First-principles data

Mg₂Al₂S₃Te₂ (#164); PBEsol+D3; directionally averaged hole effective mass (harmonic mean): 0.354 m_e
Al5P3Sb2 (R3m); r²SCAN50; V/N: 23.2 Å^3/atom
CuIn₂BiSe₂ (#119); SOGGA; B0: 52 GPa
MgCu₄P₂ (#136), (001) biaxial strain, ε∥ = -2.4%, ε⊥ = 0; DFT-PBEsol (remark: without LO-TO splitting); maximum zone-center phonon frequency (no LO-TO splitting): 400 cm-1
ZnNiH₃ (#221); PET-OMat-S (machine-learned potential) (remark: doubtful: the cell is unstable against strain in DFT); single-crystal elastic constant C11: 191.1 GPa; single-crystal elastic constant C12: 62.60 GPa; single-crystal elastic constant C44: -13.67 GPa
ordered Zn₀.₅Hg₀.₅SnP₁.₅Sb₀.₅ (#1); DFT-HSE06; ΔHf: -0.09 eV per atom
ordered Ge₀.₅Si₀.₅O₂ (#65); CAM-B3LYP; calculated bandgap: 8.63 eV
ordered Cd₀.₅Mg₀.₅S (#31), ε_[001] = -2.4%, uniaxial; r²SCAN+D3(BJ)-ATM; E_strain: 1.132 meV per atom; axial stress under uniaxial loading (tensile positive): -0.606 GPa
LaPdGa₂Al₄ (#123); DFT-r2SCAN; volumetric mass density: 5.425 g/cm^3; nearest-neighbor distance averaged over all atoms: 2.614 Å; length of lattice vector a: 4.292 Å; c: 8.186 Å; average nearest-neighbor distance at the 8-coordinate Pd site: 2.553 Å
Sn8Si7C (R3m); DFT-PBEsol (remark: without LO-TO splitting); maximum zone-center phonon frequency (no LO-TO splitting): 537 cm-1
ordered In₀.₅Ga₀.₅AsO₄ (#71); DFT-PBEsol; aggregate compressional wave velocity VP: 7.059 km s⁻¹; polycrystalline shear wave velocity: 3.806 km s⁻¹; elastic Debye temperature θD: 579.4 K
Si2SeO3 (C2); rSCAN (remark: doubtful: it includes the strain energy of another functional's geometry); ΔHf: -2.34 eV per atom